Calculated properties

AuSn3Sb (space group P21/c), (010) slab, 6.7 Å thick
functional: rev-vdW-DF2
work function φ: 4.41 eV

InAl3As3Sb (space group Cm), (010) slab, 6.3 Å thick
functional: DFT-PBEsol
E_surf: 0.71 J/m^2

Sc5PtNi4 (space group P4/mmm)
functional: DFT-PBEsol
lowest ω_opt(Γ) (< 0 if imaginary): 51.95 cm^-1

Ga3AlN4 (space group Pmm2), Si at the N position (SiN) (next to 1 Al and 3 Ga), 1 in every 16 substituted
functional: DFT-PBEsol
ΔE_sub: 5.92 eV

Sn3GeSi2N8 (space group R3m), neutral Sn-on-Si antisite (4-fold site), 28-atom cell, from the pure elements
functional: DFT-r2SCAN
E_f: 2.17 eV

LiTl2GaF6 (space group P-3m1), neutral missing Tl atom (VTl), 30 atoms per supercell
functional: DFT-r2SCAN
M_tot per cell: 1 μB
highest spin magnetic moment among all atomic sites: 0.323 μB

Fe3Ga2 (space group R-3m)
functional: PET-OMat-S (machine-learned potential)
ΔE_f: -0.08 eV/atom

Y2HfRh2 (space group P4/mbm), neutral Rh vacancy, 30-atom cell, from the pure elements
functional: mBEEF
remark: doubtful: it includes the strain energy of another functional's geometry
E_f: 2.36 eV

Ag3F8 (space group P21/c), Hg at the Ag position (HgAg) (site 1 of 2), doped with 16.7% mercury
functional: DFT-PBEsol
b-axis length: 11.27 angstrom
⟨d⟩ from the doped site to its 4 NNs: 2.282 angstrom

La2IrRh3Ga4 (space group P-4m2), neutral missing Rh atom (VRh) (site 3 of 3), 30 atoms per supercell
functional: DFT-PBEsol
density of electronic states g(E) within roughly 0.4 eV on either side of the Fermi level: 0.551 states/eV per atom

Zn3S2Se (space group I-4m2), In at the Zn position (InZn) (next to 4 S), 1 in every 15 substituted
functional: DFT (LDA)
remark: doubtful
M_tot per cell: 0.003 μB
highest spin magnetic moment among all atomic sites: 0.000 μB

Ru3PtGeSi3, thin film exposing the (110) face, ca. 11 Å thick, outermost silicon exchanged for vanadium
functional: DFT-r2SCAN
density of electronic states g(E) within roughly 0.2 eV on either side of the Fermi level: 0.485 states/eV per atom
spin polarisation of the electronic states near the Fermi level: 24.56 %
highest spin magnetic moment among all atomic sites: 1.681 μB